| Crystal | Case | Method | Remark | Result |
|---|---|---|---|---|
| interfacial N dangling bond backed by two Si and one Ga, with H added, in Si3N4 on the polar faces of GaN | 1.4 Å inside the a-Si3N4 layer, measured from interface 1 with the Ga-face (0001) of GaN | HISS | one site in one model; a lower structure may be missing; not checked against measurements | defect passivation energy with a reservoir of H2 molecules and a mid-gap Fermi level in GaN (negative for an exothermic reaction) -1.55 eV |
| O dangling bond (backed by one Hf) with added H near the interface of amorphous HfO2 on monolayer MoS2 | d_int = 2.0 Å (in a-HfO2, from interface #1) | r2SCAN+rVV10 | one site in one model; a lower structure may be missing; not checked against measurements | passivation reaction energy (negative if exothermic) exchanging atoms with H2 molecules at a Fermi level at mid-gap of monolayer MoS2 -2.43 eV |
| S on N's site with added H near the interface of SiO2 on the polar faces of GaN | in the GaN, 3.9 Å away from interface 1 with SiO2, gallium face (0001) | r²SCAN | one site in one model; not checked against measurements | defect passivation energy with a reservoir of H2 molecules and a mid-gap Fermi level in GaN (negative for an exothermic reaction) 1.14 eV |